{"compound": "HfCuAl", "space_group": "P-6m2", "method": "GGA-PBEsol", "density of states within about 0.2 eV of the Fermi level [states/eV per atom]": 0.574, "shear modulus (Hill average) [GPa]": 78.61, "Young's modulus (Hill average) [GPa]": 197.1, "elastic constant C11 [GPa]": 245.9, "elastic constant C12 [GPa]": 75.78, "elastic constant C13 [GPa]": 96.52}
{"compound": "WAs₂ (tungsten diarsenide)", "space_group": "C2/m", "system": "+0.5% biaxial strain in the (001) plane", "method": "optB86b-vdW", "density of states within about 0.2 eV of the Fermi level [states/eV per atom]": 0.401}
{"compound": "TaCu2", "space_group": "P63/mmc", "method": "r²SCAN", "density of states within about 0.2 eV of the Fermi level [states/eV per atom]": 0.649}
{"compound": "LaAuSi2", "space_group": "R-3m", "method": "vdW-DF3-opt1", "density of states within about 0.2 eV of the Fermi level [states/eV per atom]": 0.205, "mean Fermi velocity [10⁵ m/s]": 4.844}
{"compound": "AlAg2", "space_group": "I4/mmm", "method": "r²SCAN+SOC", "remark": "doubtful: it relaxed to a cell whose proportions differ from the given one's by over 8%", "density of states within about 0.2 eV of the Fermi level [states/eV per atom]": 0.215, "mean Fermi velocity [10⁵ m/s]": 13.31}
{"compound": "NbRh2Pt", "space_group": "P4/mmm", "method": "rev-vdW-DF2", "density of states within about 0.2 eV of the Fermi level [states/eV per atom]": 0.657, "mean Fermi velocity [10⁵ m/s]": 3.831}
{"compound": "Sc2GaP", "space_group": "Cmcm", "system": "-1% biaxial strain in the (001) plane", "method": "GGA-PBEsol", "density of states within about 0.2 eV of the Fermi level [states/eV per atom]": 0.442, "energy relative to the unstrained cell [meV/atom]": 1.926, "mean in-plane stress, positive in tension [GPa]": -1.732}
{"compound": "InCu₃O₂", "space_group": "R-3m", "system": "at 5 GPa", "method": "HSE12s+SOC", "density of states within about 0.2 eV of the Fermi level [states/eV per atom]": 0.061}
{"compound": "Ta₅V", "space_group": "Cmmm", "method": "r²SCAN", "density of states within about 0.2 eV of the Fermi level [states/eV per atom]": 1.379, "Drude plasma energy (mean over directions) [eV]": 7.135, "resistivity times mean free path, ρλ (mean over directions) [10⁻¹⁶ Ω m²]": 5.146}
{"compound": "TiNi₂Al₃", "space_group": "P-3m1", "method": "r²SCAN", "density of states within about 0.2 eV of the Fermi level [states/eV per atom]": 0.509, "Drude plasma energy (mean over directions) [eV]": 4.449, "Drude plasma energy (in the basal plane) [eV]": 4.079, "Drude plasma energy (along c) [eV]": 5.109, "resistivity times mean free path, ρλ (mean over directions) [10⁻¹⁶ Ω m²]": 11.81, "resistivity times mean free path, ρλ (in the basal plane) [10⁻¹⁶ Ω m²]": 13.87}
{"compound": "Ta₄Ti₃", "space_group": "P6/mmm", "method": "HSE", "density of states within about 0.2 eV of the Fermi level [states/eV per atom]": 0.996}
{"compound": "Au₃CuAg₂", "space_group": "C2/m", "system": "-1.5% uniaxial strain along [010]", "method": "WC", "density of states within about 0.2 eV of the Fermi level [states/eV per atom]": 0.260}